Simulation summary

crystal, space group, system, theory, remark, result
TiMoGe2Si2 (100), No. 5, 6.3 Å slab, DFT-PBEsol, doubtful: it includes the strain energy of another functional's geometry, surface energy σ 1.86 J/m2
SnGeSb2Te5, No. 8, -, PET-OMat-S (machine-learned potential), -, E_f -0.12 eV atom⁻¹